Calculated properties

crystal & space group & case & theory & remark & largest on-site spin moment [μ_B] \\
\hline
IrF4 & No. 43 & (100) face, slab thickness = 9.4 Å & HSE06 hybrid DFT & - & 1.544 \\
TlMnCl3 & No. 62 & (001) face, slab thickness = 14.4 Å & DFT (PBEsol) & - & 4.392 \\
HfZr2SnSe8 & No. 164 & Nb dopant on a Hf site, on 1 of 4 sublattice sites & r2SCAN meta-GGA & - & 0.700 \\
CoCrO4 & No. 63 & (110) face, slab thickness = 8.9 Å & r²SCAN+rVV10 & - & 2.682 \\
Mn2CoO6 & C2/m & - & HSE06 hybrid DFT & not the ground state & 2.806 \\
FeIr3 & No. 221 & - & DFT (PBEsol) & doubtful & 0.753 \\
FrRb3Te2 & No. 115 & P dopant on a Te site, on 1 of 8 sublattice sites & r2SCAN meta-GGA & doubtful & 0.787 \\
Tl2VCl3F3 & Fmm2 & - & HSE06 hybrid DFT & - & 0.973 \\
NaLi2CrO4 & No. 121 & (100) face, slab thickness = 12.5 Å & HISS & - & 0.881 \\
Rb4AuICl2 & No. 10 & O dopant on a Cl site (site 2 of 2), on 1 of 8 sublattice sites & HSE06 hybrid DFT & doubtful & 0.983 \\
Gd3InO6 & No. 36 & - & r2SCAN meta-GGA & - & 6.927 \\
PuCl3 & P63/m & (0001) surface, 8.3 Å film & r2SCAN meta-GGA & - & 5.004 \\